We ran r2SCAN on r2SCAN+rVV10 geometries on an O atom (in a molecule with no bond to the surface; bonded to C and Si; accepting an H bond from O) of intact adsorbed SiMe3(OEt) on α-cristobalite SiO2(101) with 4.9 single silanols per nm² (coverage 0.61 per nm²) and found that its Bader charge of O (ground state) is -1.39 e, its Bader charge of O (with the core hole, counting its charge) is -0.80 e and its adsorbate's gain of Bader electrons with the core hole (which overstates the charge transfer) is 0.08. When an O atom (in C8H11O2Si; bonded to C and Si; accepting an H bond from O; one of 2 alike) of the adsorbed product of the step O-H* + SiPh(OMe)3 → O-SiPh(OMe)2* + MeOH on hydroxylated α-Al2O3(0001), with 15.3 bridging OH per nm² (coverage 0.73 per nm²) is calculated with r2SCAN on r2SCAN+rVV10 geometries (remark: the product may have lower forms), the Bader charge of O (ground state) is -1.39 e, the Bader charge of O (with the core hole, counting its charge) is -0.79 e, the adsorbate's gain of Bader electrons with the core hole (which overstates the charge transfer) is 0.12 and the range of the initial-state O 1s shifts over the like atoms (highest less lowest) is 0.05 eV. When the Al-O pair (Al$_{\mathrm{Ga}}$–O$_{\mathrm{i}}$) in monoclinic IGZO (InGaZnO$_{4}$) [P2/m, No. 10] (Ga and Zn ordered in rows, charge 0, on the O site with 1 Ga at 1.94 Å and 3 In at 2.21 to 2.23 Å) is calculated with DFT-r2SCAN, the Bader charge of O (one atom 4.4 Å from the defect's centre) is -1.30 e. When a surface O atom (bonded to H and Hf, and to Hf of the adsorbate; 0.1 Å above the adsorbate-free surface's top heavy atom) beside the adsorbed product of the step O-HfCl3* + H2O → O-HfCl2(OH)* + HCl (earlier: HfCl4 binds at O-H and loses Cl as HCl) on hydroxylated monoclinic HfO$_{2}$ ($\bar{1}$11) facet with 2.3 terminal OH and 2.3 μ-OH groups per nm² (coverage 0.76 per nm²) is calculated with r2SCAN on r2SCAN+rVV10 geometries (remark: the product may have lower forms), the Bader charge of O (ground state) is -1.30 e and the Bader charge of O (with the core hole, counting its charge) is -0.83 e.